Calculated properties

Compound & System & Method & Remark & Gibbs energy of the 2nd intermediate with respect to the infinitely separated reactants at 25 °C (bond retained, new group other than water coordinated to the metal) [kJ mol⁻¹] \\
\hline
the aqueous cleavage of the In-Sb bond of In(OH)2(H2O)-SbH2 (a cluster model of InSb) by HCl & 3 further explicit waters, etchant at 1 mol/L, its parts already together, a path on which the metal first binds the new group & ωB97M-V/SMD//B3LYP-D4 & this method missed its lab check; includes the metal's uptake of water; the metal may hold too few waters & -1.8 \\